Simulation summary

Calculations on the reaction SiH3N(CH3)2* → N(CH3)2* + SiH3* on Ni-terminated δ-Ni2Si(100) (axes b < a < c) precovered with 2.9 PF3 per nm² (slab cell with a surface area of 1.05 nm²) with harmonic transition-state theory on RPBE//rev-vdW-DF2 (remark: may be too fast, as any rise to the separated fragments isn't counted) yield a log10 of the reaction probability per collision from the gas (300 °C, if the layer doesn't block it) of -10.9.

Calculations on interstitial Ar diffusion in TiC [Fm-3m] (Ar on the C sublattice in equilibrium, displaced C ejected, ambient 1 bar of Ar, dilute-limit, compound formation neglected) with r²SCAN+rVV10 + harmonic transition-state theory on rescaled r²SCAN geometries and vibrations (remark: not checked against measurements; the lowest interstitial has a host atom off its site, which may take a high barrier to reach; the small cell strains the saddle, raising its energy; a lower path may have been missed) yield a log10 of the permeability in atoms/(m s) (100 °C) of -186.8, a log10 of the permeability in atoms/(m s) (400 °C) of -96.1 and a log10 of the permeability in atoms/(m s) (800 °C) of -54.0.

Calculations on a trivalent silicon center (three Si-Si back bonds) plus added hydrogen near the (001) Si/HfSiO4 boundary (0.6 Å from the bottom HfSiO4/Si(001) interface (interface 2), on the Si side) with r2SCAN (remark: one site in one model; this method missed its lab check) yield a Si-H bond length (charge state 0) of 1.489 Å, a harmonic Si-H stretch wavenumber (charge state 0) of 2184 cm-1, an anharmonic Si-H stretch wavenumber (charge state 0) of 2116 cm-1, a harmonic Si-D stretch wavenumber (charge state 0) of 1571 cm-1 and an anharmonic Si-D stretch wavenumber (charge state 0) of 1536 cm-1.

Calculations on a shorted capacitor of polar (Pca21) Hf0.5Zr0.5O2 (111) between Rh(111) electrodes (6 cation planes thick, ordered alloy, fcc Rh strained to fit the film, abrupt single-domain model, polarization counted from cubic fluorite, with 1/2 H added for each outermost cation at its top interface, at the top electrode) with PBEsol with a finer k-mesh on r²SCAN+rVV10 geometries (remark: the same calculation in r2SCAN+rVV10 missed its lab check; includes any change in the interface's bonding) yield a change in the electron barrier on polarization switching (pointing away from the electrode minus toward it) of 0.02 eV.